DFT results

crystal; system; functional; remark; BE(W 4f7/2) relative to the Fermi edge with single-line experimental calibration [eV]; W 4f7/2 relative binding energy (substrate line set to zero) [eV]
clean W(110); "surface W atom (bonded to 10 W, and to Ti of the adsorbate; 0.1 Å below the adsorbate-free surface's top heavy atom; W-W 2.66 to 3.27 Å, W-adsorbate Ti 2.55 Å) beside the adsorbed product of the step Ti(NMe2)4 → Ti(NMe2)3* + NMe2*, surface concentration Γ = 0.88 nm⁻²"; RPBE ΔSCF on r2SCAN+rVV10 geometries; "its lab check passed, but had no case like this; the product may have lower forms"; 30.76; -0.63